| Compound | Case | Theory | Remark | Result |
|---|---|---|---|---|
| isolated neutral Si–Br atom pair | lowest electronic state found, head-on collision, by centre-of-mass energy | scalar-relativistic ωB97M-V | not checked against measurements | distance of closest approach (at 1 eV) 1.679 Å; distance of closest approach (at 3 eV) 1.615 Å; distance of closest approach (at 10 eV) 1.471 Å; distance of closest approach (at 30 eV) 1.267 Å; distance of closest approach (at 100 eV) 0.980 Å; distance of closest approach (at 300 eV) 0.722 Å |
| w-GaN(0001) capacitor (Au(111) electrodes, shorted, V = 0) | 8 cation planes thick, fcc Au strained to fit the film, abrupt single-domain model, planes counted from the interface that the polarization points away from | r2SCAN+rVV10 | not checked against measurements | mean cation Bader charge in cation plane 7 1.61 e; mean cation Bader charge in cation plane 8 1.46 e |
| Si-for-Al substitution at the coincidence-type interphase boundary between (111)-oriented Al3Sc and (0001)-oriented Ru | substituting for Al 1.1 Å from the interface plane, one solute atom per 0.87 nm², matched at 3:13 surface cells, rotated by 16.1°, Ru strained by 2.7% and 2.7% | DFT-r2SCAN | not checked against measurements; an idealized interface, with no sites tried inside the Ru | segregation energy from a substitutional site in bulk Al3Sc (negative if bound) -0.13 eV |
| wurtzite GaN | Ca atom occupying a Ga lattice site, charge -1, atom: Ga with 4 N at 1.88 to 1.96 Å, 3.2 Å from the defect | r2SCAN ΔSCF | such values missed their lab check, which had only other elements | core-level Ga 2p binding-energy shift (relative to the perfect crystal) -0.51 eV; initial-state part of the Ga 2p shift (relative to the perfect crystal) -0.49 eV; final-state (screening) part of the Ga 2p shift (relative to the perfect crystal) -0.02 eV |